Computed values

Crystal & Space group & Case & Functional & Remark & Result \\
\hline
Si$_{32}$P$_{4}$O$_{74}$ supercell representing PSG with Si/P = 8 & - & reaction P-O + HCl → P-Cl + H-O of one molecule with one P-O bond, at one 1.58 Å bond chosen for a low-energy saddle point, where the P under attack has 4 O neighbours and the leaving O has 1 P and 1 Si, its other bond lying at 137° to this one & r²SCAN on r²SCAN+rVV10 geometries & not checked against measurements; the glass is a bond-switching model & pre-reaction complex (PRC) formation energy from the free gas molecule and the empty glass host 0.02 eV \\
beta-Si3N4 & P63/m & Mn on Si's site, charge 0, spin 3/2, about Cs symmetry, nucleus: Mn with 4 N at 1.80 to 1.85 Å, part of the defect and with the most spin & DFT-HSE06 & transition-metal guests' couplings missed their lab check; the orbital term is left out, and may be large & lowest-magnitude ⁵⁵Mn principal HFCC A$_{ii}$ -50.5 MHz; ⁵⁵Mn principal hyperfine coupling constant of intermediate magnitude -65.4 MHz; A(⁵⁵Mn) principal value of largest magnitude -161 MHz; core contribution to the isotropic hyperfine coupling A$_{iso}$(⁵⁵Mn) -228 MHz \\
diamond-cubic Ge & - & N-vacancy complex (V$_{Ge}$–N$_{Ge}$), total magnetic moment 1 μB for q = -2 and 0 μB for q = -3 & DD-r²SCAN & depends on the cell's size; such barriers missed their lab check, and real ones can be far lower & classical e⁻ capture barrier (CCD curve crossing, q$_{initial}$ = -2) 0.00 eV; ΔE$_{b}$ for e⁻ capture (Marcus), initial charge state -2 0.00 eV \\
B3 AlSb & - & Ge incorporated on the Al sublattice (Ge$_{Al}$), +1 charge state, 1 × 10²⁰ defects per cm³, excluding phonon scattering by free carriers & HSE06 (partly with r²SCAN force constants) + T-matrix and Boltzmann transport & the same calculation in r2SCAN missed its lab check on dopants that give free carriers; the defect's scattering is probably a little low & loss of lattice thermal conductivity (LTC) at 300 K 33 %; defect contribution to the thermal resistivity at 300 K 7.1 m K/kW \\
gaseous Ta(CH2Ph)Cl4 & - & name: (benzyl)tetrachlorotantalum & binary-encounter-Bethe (BEB) theory on Hartree-Fock orbitals with an ωB97M-V threshold & not checked against measurements; Hartree-Fock's electronic state may differ from DFT's & σ$_{ion}$ (total, electron impact, 70 eV) 30.0 Å²; σ$_{ion}$ (total, electron impact, 100 eV) 29.1 Å²; σ$_{ion}$ (total, electron impact, 200 eV) 23.0 Å²; σ$_{ion}$ (total, electron impact, 500 eV) 13.4 Å²; σ$_{ion}$ (total, electron impact, 1000 eV) 8.11 Å² \\
dissociative attachment process e + SiH$_{3}$O → O⁻ + SiH$_{3}$ in the gas phase & - & parent molecule: siloxy radical & ωB97M-V//ωB97X-D3(BJ) & not checked against measurements & thermochemical reaction threshold ΔE(0 K) 3.19 eV \\
amorphous In-Ga-Zn oxide (In:Ga:Zn = 2:1:1) & - & O atom (bonded to 3 In and 1 Ga at 1.90 to 2.32 Å), defect-free, quenched sample 5 & DFT-r2SCAN & such values missed their lab check; a learned potential made the glass; the sign means little, as η is near 1 & electric quadrupole coupling constant C_Q of the O-17 nucleus 1.50 MHz; EFG asymmetry parameter η 0.99 \\
an isolated pair of neutral Mo and Ru atoms & - & lowest electronic state found, classical scattering by the repulsive part of the potential, by centre-of-mass energy & scalar-relativistic CCSD(T) & not checked against measurements; less sure, as one determinant describes the pair poorly & diffusion cross section at 100 eV 4.38 Å²; diffusion cross section at 300 eV 2.97 Å²; diffusion cross section at 1000 eV 1.76 Å²; diffusion cross section at 3000 eV 0.943 Å² \\
Fe adatom on bare TiN(111), Ti-terminated & - & - & transition-state theory on r²SCAN+rVV10 with rev-vdW-DF2's prefactor & this method missed its lab check on barriers; functionals disagree on its spin; the slab's magnetism may be an artefact; only a scale, as the barrier is under 3 kT & rate constant k$_{hop}$(250 °C) per path, easiest direction 1.3e+11 s⁻¹; rate constant k$_{hop}$(400 °C) per path, easiest direction 2.4e+11 s⁻¹ \\
gas-phase dissociation SnCl2(NMe2)2⁻ → SnCl(NMe2)2 + Cl⁻ & - & - & ωB97M-V//ωB97X-D3(BJ) & not checked against measurements & energy change on dissociation at 0 K 1.70 eV \\
zinc-blende AlAs & - & interstitial P (P$_{i}$), at the chemical-potential limit giving the lowest formation energy, Δμ(P) = -0.24 eV (elemental reference) & r²SCAN with HSE06 band edges + a polaron self-interaction correction & a lower state may be missing; not checked against measurements & E$_{form}$ at the VBM (q = 0) 3.48 eV; defect formation energy at mid-gap 3.48 eV \\
gaseous CH2I⁺ & - & singlet, cation of: iodomethyl radical & ωB97X-D3(BJ) & - & harmonic wavenumber of normal mode 1 of 6 in order of increasing frequency 796 cm^-1; harmonic wavenumber of normal mode 2 of 6 in order of increasing frequency 894 cm^-1; harmonic wavenumber of normal mode 3 of 6 in order of increasing frequency 1045 cm^-1; harmonic wavenumber of normal mode 4 of 6 in order of increasing frequency 1438 cm^-1; harmonic wavenumber of normal mode 5 of 6 in order of increasing frequency 3144 cm^-1; harmonic wavenumber of normal mode 6 of 6 in order of increasing frequency 3276 cm^-1 \\
a-SiO$_{2}$ slab with 4.1 surface OH per nm² & - & HfCl4 adsorbed on a full inhibitor layer of bis(dimethylamino)dimethylsilane (bound by SiMe2(NMe2)2 + H* → SiC4H12N* + C2H7N; 2.1 per nm²), supercell area 1.45 nm², p$_{gas}$ = 10 Pa & transition-state theory on ωB97M-V//r²SCAN+rVV10 & not checked against measurements; one patch of a glass that a learned potential made; the slab has a lower form; with estimated vibrations & lg θ$_{eq}$ for molecular adsorption at 250 °C, with no reactions considered -0.9 \\
bare anatase TiO2(101) & - & ordered monolayer of the thiol C12H10S (R-SH → RS* + H*, R = biphenyl-4-yl, H* on a surface anion), 3.45 molecules per nm², 2 per cell & BEEF-vdW on rev-vdW-DF2 geometries & this kind of calculation missed its lab check; such changes were mostly too negative; protons moved, so the layer isn't quite the equation's product & work function change upon coating (vacuum level shift, no band bending) -0.85 eV \\
the gas-phase dissociation SnMe3(NHMe)⁺ → SnMe3⁺ + NHMe & - & - & ωB97M-V//ωB97X-D3(BJ) & not checked against measurements & energy change on dissociation at 0 K 1.82 eV \\
gas-phase reaction Hf(NMe2)4 + H2O → Hf(NMe2)3(OH) + HNMe2 & - & - & CCSD(T)//PBE0-D3(BJ) & not checked against measurements; the reactants first form a complex; the barrier from the reactants' complex may be much higher & ΔH‡ (298 K), one step, relative to separated reactants -26.6 kJ mol⁻¹ \\
porous organosilicate glass (SiCOH) with two methyl groups to three Si (modelled as Si27C18O45H54) & - & reaction Si-O + HF → Si-F + H-O of one molecule with one Si-O bond, at one 1.62 Å bond picked for a low transition state, with the attacked Si bonded to 3 O and 1 C, and the leaving O to 2 Si at an angle of 136° to the bond & r²SCAN+rVV10 & not checked against measurements; the glass is a bond-switching model & pre-reaction complex (PRC) formation energy from the free gas molecule and the empty glass host -0.49 eV \\
θ-CuAl$_{2}$ (101)[010] STGB with interstitial O & - & area per solute atom of 0.92 nm² & RPBE & not checked against measurements; a lower structure of the clean boundary exists & free-surface minus interface segregation energy per solute atom (Rice-Wang, negative = embrittling), with the most stable site on either fracture surface 0.24 eV \\
amorphous InGaZnO4 of low density (4.75 g/cm³) & - & O atom (bonded to 1 In, 1 Ga and 1 Zn; 4.00 Å from the defect) at interstitial H (charge +1; as a hydroxyl; nearest metals Zn at 2.3 Å, Zn at 2.4 Å, In at 2.6 Å, Zn at 2.7 Å and Ga at 2.9 Å) & DFT-r2SCAN & such values missed their lab check; a learned potential made the glass & electric quadrupole coupling constant C_Q of the O-17 nucleus 5.08 MHz; EFG asymmetry parameter η 0.28 \\
fluorinated α-Al$_{2}$O$_{3}$(0001) surface bearing 15.3 bridging F/nm², after 2.9 O/nm² were each substituted by 2 F & - & reaction O(surface) + F2(g) → 2 F(surface) + 1/2 O2(g), cell area 1.37 nm² & rev-vdW-DF2//r²SCAN+rVV10 & not checked against measurements; a rebuilt layer, which a real surface needn't reach & mean ΔE$_{rxn}$ from zero up to this coverage -3.48 eV \\
polar Pca2₁ HfO$_{2}$ with cation-site fractions of 12.5% Lu and 12.5% Ta & - & stress-free, one Hf$_{24}$Lu$_{4}$Ta$_{4}$O$_{64}$ SQS, homogeneous ferroelectric reversal along the tetragonal-mediated path & DFT-PBEsol & the same calculation in r2SCAN+rVV10 missed its lab check; real films switch at far lower fields & ideal coercive field from the steepest point of the switching energy profile, forward 15.7 MV/cm; intrinsic switching field from the maximum slope of the energy path, backward 16.7 MV/cm \\
gaseous trihydrido(trimethylamine)aluminium (AlH3(NMe3)) & - & Al atom (bonded to 3 H and N), isolated molecule & RPBE ΔSCF on r²SCAN+rVV10 geometries & its lab check passed, but lacked some of these elements; its calibration, in a metal, may not carry over & Al 2p3/2 CEBE (vs. vacuum, calibrated to one measured line) 78.45 eV \\
elementary step cyclo[CH(O)CH$_{2}$CH$_{2}$CHCHCH]* → cyclo[CCH(O)CH$_{2}$CH$_{2}$CHCH]* + H* on the Ru(10$\bar{1}$1) surface & - & - & rev-vdW-DF2 & - & breaking C-H bond distance at the TS 1.60 Å; imaginary frequency of the transition state (magnitude, rigid slab) 862 cm^-1; Q$_{ads}$^TS (Bader, net) -0.98 e; zero-point energy contribution to the forward activation barrier -0.21 eV \\
YCl + Cl channel of gas-phase YCl$_{2}$ dissociation & - & - & ωB97M-V//ωB97X-D3(BJ) & not checked against measurements & BDE at 0 K 4.86 eV \\
aqueous Ge–H oxidation of Ge, modeled by the cluster GeH(GeH$_{3}$)$_{2}$-H, with ClO⁻ as the oxidizing agent & - & 3 additional explicit water molecules, 1 M etchant, single-step oxidation & ωB97M-V/C-PCM//B3LYP-D4 & this method missed its lab check & ΔG of the reactant complex vs. separated reactants (25 °C) 43.1 kJ mol⁻¹; Gibbs energy of the transition state relative to the separated reactants (Ge-O forms, H-O forms, Ge-H breaks and O-Cl breaks, 25 °C) 136.4 kJ/mol; Gibbs energy ΔG of the post-reactive complex relative to the reactants at infinite separation (25 °C) -313.1 kJ mol⁻¹ \\
AlH(CH$_{2}$CHCH$_{2}$)(a) → Al(CH$_{2}$CHCH$_{2}$)(a) + H(a) on CoAl(110)-Al/Co & - & - & RPBE//rev-vdW-DF2 & this method puts whole depositions too far uphill & reaction energy at infinite separation of the adsorbed species -0.52 eV \\
Au substituting for W in free-standing monolayer 2H-WSe$_{2}$ & - & - & rev-vdW-DF2 & a lower bound, as the guest's own compounds aren't counted; not checked against measurements & formation energy at q = 0 under tungsten-rich conditions with face-centered cubic gold as the Au source 5.34 eV; formation energy at q = 0 under selenium-rich conditions with face-centered cubic gold as the Au source 3.85 eV \\
C$_{2}$H$_{4}$ on Si-terminated NbSi$_{2}$(10$\bar{1}$2) & - & - & RPBE//rev-vdW-DF2 & the same calculation in rev-vdW-DF2 missed its lab check on binding energies & harmonic ΔG$_{ads}$ at 200 °C, 10 Pa 0.79 eV; harmonic ΔG$_{ads}$ at 300 °C, 10 Pa 1.05 eV; harmonic ΔG$_{ads}$ at 400 °C, 10 Pa 1.31 eV \\
gaseous SnMe2(CH2tBu) & - & name: dimethyl(neopentyl)tin & ωB97M-V//ωB97X-D3(BJ) & not checked against measurements & adiabatic ionization potential 6.03 eV \\
SiMe3(OEt) adsorbed on Si(100)-(2×1), with one OH and one H on each dimer, and every OH on the same side of the row & - & coverage 0.85 per nm², intact & RPBE-D3//r²SCAN+rVV10 & not checked against measurements & E$_{ads}$ (negative for stable adsorption) -0.68 eV \\
splitting of surface-bound MoO$_{2}$(NH$_{2}$) into surface-bound MoO(NH$_{2}$) and one oxygen adatom on the (001) face of beta-Mo$_{2}$N terminated by molybdenum and nitrogen & - & - & r²SCAN+rVV10//rev-vdW-DF2 & the same calculation in rev-vdW-DF2 missed its lab check & activation energy from the adsorbed reactant 0.95 eV \\
vacuum-separated HfO$_{2}$ (101) slab containing 6 cation planes and constructed from the tetragonal structure (space group P42/nmc) & - & indexed on a 3.6 × 3.6 × 5.2 Å cell, bare, doped with 1 N for O and 1 F for O per 45 Å² cell, dopants in the second cation layer & one-shot HSE06 on r²SCAN+rVV10 orbitals and geometries & not checked against measurements; includes the doped film's leaving its phase; the k-mesh can miss a band edge & vacuum level on the side nearer the dopants minus the valence band edge energy 5.60 eV; VBM depth below the far-side vacuum level 7.99 eV; electron affinity E$_{ea}$ of the film face nearer the dopant atoms 1.74 eV; electron affinity (E$_{vac}$ − E$_{C}$), far face 4.12 eV; computed VBM–CBM gap (counting any surface states) 3.9 eV \\